| Formula | System | Theory | Remark | Mixing enthalpy ΔH_mix with respect to WSTe and MoSTe in the same 2D structure [meV per atom] |
|---|---|---|---|---|
| MoWS2Te2 | sheet | r²SCAN | doubtful: the cell and its end members may not have kept one structure | -3.090 |